compound; case; theory; remark; Co 2p3/2 chemical shift referenced to the substrate's own Co 2p3/2 line [eV]
bare Co(0001); "surface Co atom (bonded to 9 Co, and to 2 C of the adsorbate; 0.1 Å above the adsorbate-free surface's top heavy atom) beside intact adsorbed C2H4, coverage 1.19 per nm²"; RPBE ΔSCF on r²SCAN+rVV10 geometries; about the mean of a spin-split line; 0.03